Calculated properties

HSE06 hybrid DFT run on Ac1 Ga1 O5 Zr1 [#15] finished: theoretical least direct gap = 5.68 eV, theoretical band gap with spin-orbit coupling = 5.56 eV, theoretical least direct gap with spin-orbit coupling = 5.56 eV
r2SCAN meta-GGA run on Y2CuZn4Al3 [P-4m2] finished: width of hyperbolic range = 0.00 eV, mean interband ε2 from 800 to 2500 nm = 28
r2SCAN meta-GGA run on Sr2CoScAsO3 [P4/nmm] finished: states at the Fermi level per eV per atom of its element (Sr 4d) = 0.055, states at the Fermi level per eV per atom of its element (Co 3d) = 0.53, states at the Fermi level per eV per atom of its element (Sc 3d) = 0.011, states at the Fermi level per eV per atom of its element (As 4s) = 0.008, states at the Fermi level per eV per atom of its element (As 4p) = 0.27, states at the Fermi level per eV per atom of its element (O 2p) = 0.005
HSE06 hybrid DFT run on Au3 Fe1 O6 [#12] finished: theoretical band gap = 2.3 eV
r2SCAN meta-GGA run on Cu4 Rb1 S3 [#123] finished: mean Bader charge (Rb) = 0.81 e, mean Bader charge (Cu) = 0.52 e, mean Bader charge (S) = -0.96 e
r2SCAN+rVV10 shifted to the HSE06 gap run on Y(NH3)5(BH4)3 [P63] finished: refractive index at long wavelengths = 1.52, electronic permittivity = 2.31, refractive index at 589 nm = 1.54, birefringence at long wavelengths = 0.019, birefringence at 589 nm = 0.021, Abbe number = 47
r2SCAN+rVV10 shifted to the HSE06 gap run on Ag1 Ce1 K1 Se3 [#11] finished: refractive index at long wavelengths = 2.66, electronic permittivity = 7.06, refractive index at 589 nm = 3.06, birefringence at long wavelengths = 0.437, birefringence at 589 nm = 0.559, onset of direct absorption at 1 per μm = 1.15 eV
r2SCAN meta-GGA run on HfNiIrSn [F-43m] finished: permittivity at 633 nm (ε1) = 11, permittivity at 633 nm (ε2) = 15
HSE06 hybrid DFT run on Br1 C1 N3 Pr2 [#65] (remark: 4f levels left out) finished: theoretical band gap = 2.4 eV
r2SCAN+rVV10 run on TlYSiS4 [P212121] finished: field gradient Vzz (Tl) = 7.54 ×10²¹ V/m², field gradient's asymmetry (Tl) = 0.23, field gradient Vzz (Y) = -3.57 ×10²¹ V/m², field gradient's asymmetry (Y) = 0.97, field gradient Vzz (Si) = -1.12 ×10²¹ V/m², field gradient's asymmetry (Si) = 0.61
r2SCAN+rVV10 run on C8H24As6BiN2RbS12 [#148] finished: gap slope with pressure = 67.6 meV/GPa, theoretical gap slope with log volume = -1.09 eV, theoretical least direct gap slope with log volume = -0.61 eV, hydrostatic bulk modulus = 16.2 GPa
HSE06 hybrid DFT run on Cu1 Pd1 S3 Sb1 [#19] finished: theoretical least direct gap = 1.34 eV, theoretical band gap with spin-orbit coupling = 1.31 eV, theoretical least direct gap with spin-orbit coupling = 1.31 eV